DFT results

Within r2SCAN+rVV10, initially bare, fully dehydroxylated (siloxane-bridged) α-quartz SiO2(0001) after loss of 1.4 O/nm² and uptake of 2 Cl per O lost (surface area of 1.44 nm² per cell) (remark: a rebuilt layer, which a real surface needn't reach) is found to have a number of broken back bonds per cell of 7.